First-principles data

tetragonal CsTcO4(001) surface, 3.5 Å thin film | HSE06 (remark: doubtful) | ionization potential 8.5 eV
orthorhombic MnAl6 (Cmcm), In at the Al position (site 1 of 3), sublattice concentration 1/24 | r²SCAN | substitution energy 1.0 eV
BaRhF6 (R-3m), O substituting for F, 8.33% O | optPBE-vdW | density of states within about 0.4 eV of the Fermi level 0.442 states/eV per atom | spin polarisation near the Fermi level -34.93 % | net spin moment of the cell 3 μB | largest spin moment on one atom 0.929 μB
Y6AsN2S2 (C2/m), (110) surface, 15.9 Å film | LDA (remark: doubtful: it includes the strain energy of another functional's geometry) | surface energy 1.3 J/m²
MAX-phase Ti2GaC, Br at the C position, sublattice concentration 1/8 | PBEsol (remark: doubtful) | substitution energy 3.3 eV
TaCo6Al (P-6m2), neutral Co vacancy (site 2 of 2), 24-atom cell | PBEsol+DMFT | largest lasting moment of a d shell in the paramagnet 0.615 μB | largest instantaneous moment of a d shell 1.548 μB
AuCu I, Sb at the Cu position, sublattice concentration 1/16 | r2SCAN+SOC | density of states within about 0.4 eV of the Fermi level 0.291 states/eV per atom
Ca2Al2Se5 (P-3m1), neutral Se interstitial, 36-atom cell | PBEsol0 | theoretical widest gap near the Fermi level 2.416 eV | theoretical gap between filled and empty levels 2.416 eV
Sc2PBi (R-3m), (11-20) surface, 9.5 Å film | PBEsol | work function 4.1 eV
orthorhombic La2Pd3AuAs4 (C222), Zr at the La position, sublattice concentration 1/6 | PBEsol | lattice constant a 6.355 Å | lattice constant b 6.387 Å | lattice constant c 9.545 Å | mean distance from the doped site to its 18 nearest neighbours 3.348 Å | change in volume per atom -0.971 %
triclinic In2Al3GaAs4Sb2 (P1) | r2SCAN+rVV10 | theoretical band gap 1.1 eV
monoclinic LuHOSe (P21/m) | HSE06+BSE | refractive index at 589 nm with excitons 2.471